Computed values

compound	symmetry	case	theory	remark	result	measured
YLaRu2Sn2 intermetallic	P4mm, no. 99	-	DFT (PBEsol)	-	bulk resistivity at room temperature 64.5 μΩ·cm	-
Ta10VMo	I4/mmm	-	hybrid DFT (HSE06)	-	density of states within about 0.4 eV of the Fermi energy 0.998 states/eV per atom; highest Γ-point phonon frequency of the simulation cell 234.2 1/cm; mixing energy relative to Ta5V and Ta5Mo in the P4/mmm structure -0.279 meV atom⁻¹	-
AlGeO3	P-31m, no. 162	under 2.5 GPa pressure	DFT (PBEsol)	without LO-TO splitting	ω_max(Γ) 804 1/cm	-
PdRh2Ga3	P4/mmm	-	rSCAN	-	theoretical band gap 0.00 eV	-
GeTe2	P3121, no. 152	-	hybrid DFT (HSE06)	-	atomic volume 34.6 Å^3/atom	-
ordered In0.25Al0.75As0.25Sb0.75	Cm, no. 8	(001)-plane biaxial strain: +1%	DFT (PBEsol)	without LO-TO splitting	ω_max(Γ) 336 1/cm	-
LaAu2Zn2 intermetallic	I4/mmm, no. 139	-	DFT (PBEsol)	-	softest optical mode frequency at q = 0 (negative if unstable) 56.97 1/cm	-
TiN	P-6m2	-	PBEsol+DMFT	-	long-time d-shell moment in the paramagnet (maximum over sites) 0.219 μ_B; largest instantaneous d-shell magnetic moment 1.431 μ_B; quasiparticle mass enhancement 1.289	-
PbB2GeO6	R-3	-	hybrid DFT (HSE06)	without LO-TO splitting	ω_max(Γ) 1255 1/cm	-
Nb3Rh intermetallic	Fm-3m, no. 225	-	DFT (r2SCAN)	-	transverse wave speed cT in a polycrystalline solid 2.978 km/s; θD from elastic constants 388.7 K	-
Hg2PdCu3 intermetallic	P-3m1, no. 164	-	DFT (r2SCAN)	-	mass density 12.87 g/cm3; average nearest-neighbour interatomic distance 2.656 Å; lattice parameter along the a axis 4.384 Å; unit-cell edge length c 5.414 Å; average nearest-neighbor distance around Pd (CN = 8) 2.708 Å; average nearest-neighbor distance around Hg (CN = 8) 2.688 Å	-
LuSbO4	Cmmm, no. 65	-	mBJ	-	CBM effective mass 0.37 mₑ	-
ruthenium copper phosphide (RuCuP)	F-43m, no. 216	at the lattice parameters of RuPdP	HSE12	-	theoretical band gap 0.00 eV	-
ordered HgS0.6Te0.4	Imm2, no. 44	-	PET-OMat-S (machine-learned potential)	-	atomic volume 30.6 Å^3/atom	-
lanthanum nickel germanide (LaNiGe3)	I4mm, no. 107	-	DFT (PBEsol)	-	atomic volume 18.3 Å^3/atom	-
magnesium yttrium hafnium oxide (MgY2HfO6)	R-3, no. 148	-	HSEsol	-	B0 119 GPa	-
ZrRuAg2 intermetallic	P4/mmm, no. 123	-	DFT (r2SCAN)	-	ρph(300 K) in the ab plane 16.96 μΩ·cm; ρc (phonon-limited, 300 K) 12.91 μΩ·cm; e-ph coupling constant 0.085; electronic mean free path ℓ at 300 K 34.25 nm	-
sodium strontium lanthanum sulfide (NaSr2LaS4)	P2/m, no. 10	-	DFT (PBEsol)	-	softest optical mode frequency at q = 0 (negative if unstable) 75.34 1/cm; average high-frequency dielectric constant 5.223; directionally averaged long-wavelength refractive index 2.285	-
half-Heusler ZrRhSb	-	-	DFT (r2SCAN)	-	lattice parameter along the a axis 6.297 Å; mass density 8.405 g/cm3; average nearest-neighbour interatomic distance 2.727 Å; average nearest-neighbor distance around Sb (CN = 4) 2.727 Å	a = 6.261 Å (MgAgAs type (half-Heusler))
HfTi2Cu2NiAl3	Amm2, no. 38	-	DFT (PBEsol)	-	density of states within about 0.2 eV of the Fermi energy 0.530 states/eV per atom; G_VRH 75.61 GPa; Young's modulus E in the Hill approximation 192.8 GPa; Voigt-Reuss-Hill Poisson ratio ν_VRH 0.275; longitudinal sound velocity vl (polycrystalline) 5.995 km/s; transverse wave speed cT in a polycrystalline solid 3.338 km/s	-
ordered Hf0.75Zr0.25AuAl	Imm2, no. 44	-	MACE-MPA-0 (machine-learned potential)	-	ΔHf -0.57 eV per atom	-
NbGa3 intermetallic	I4/mmm, no. 139	-	PET-OMat-S (machine-learned potential)	-	softest optical mode frequency at q = 0 (negative if unstable) 91.78 1/cm	-
K2RbOBr	P4/mmm, no. 123	-	GAM	without LO-TO splitting	ω_max(Γ) 233 1/cm	-
ScTaO4	I-4m2	-1.5% uniaxial strain along [001]	PET-OMAD-S (machine-learned potential)	-	elastic strain energy 1.148 meV atom⁻¹; longitudinal stress in uniaxial tension (+) or compression (−) -1.890 GPa	-
Ta3Rh intermetallic	Fm-3m, no. 225	-	hybrid DFT (HSE06)	-	softest optical mode frequency at q = 0 (negative if unstable) 154.4 1/cm	-
SnGe	P-3m1	+0.8% biaxial strain in the (0001) plane	hybrid DFT (HSE06)	-	theoretical band gap 0.00 eV	-
Al7P2As3Sb2	R3m	-	DFT (r2SCAN)	-	lattice parameter along the a axis 4.071 Å; unit-cell edge length c 70.06 Å; mass density 3.562 g/cm3; average nearest-neighbour interatomic distance 2.453 Å	-
AgB	R-3m	-	hybrid DFT (HSE06)	-	theoretical band gap 0.00 eV	-
YTeI	Pmmn	-	PET-OMAD-S+D3(BJ) (machine-learned potential)	-	B0 28 GPa	-
ruthenium silver bismuth oxide (RuAgBi2O6)	R3, no. 146	-	SevenNet-l3i5 (machine-learned potential)	-	atomic volume 14.8 Å^3/atom	-
hafnium tantalum tungsten oxide (HfTa2WO10)	P4mm, no. 99	-	DFT (PBEsol)	-	atomic volume 14.3 Å^3/atom	-
potassium lithium palladium chloride (KLiPdCl6)	P312, no. 149	(11-20)-plane biaxial strain: -1.6%	DFT (PBEsol)	-	softest optical mode frequency at q = 0 (negative if unstable) 36.12 1/cm; average high-frequency dielectric constant 3.644; directionally averaged long-wavelength refractive index 1.909	-